Simulation summary

| compound | functional | remark | out-of-plane height of Al above the monolayer's outer atomic plane in the +1 charge state [Å] | Bader net charge on aluminum in charge state +1 [e] | M_tot (spin only, q = 0) [μ_B] | nearest-neighbour Al–S distance in charge state 0 [Å] | out-of-plane height of Al above the monolayer's outer atomic plane in the 0 charge state [Å] | Bader net charge on aluminum in charge state 0 [e] |
|---|---|---|---|---|---|---|---|---|
| Al adatom defect in free-standing monolayer GaS | HSE06 | such sites, shapes and spins missed their lab check | 2.00 | 0.84 | 1 | 2.63 | 1.96 | 0.81 |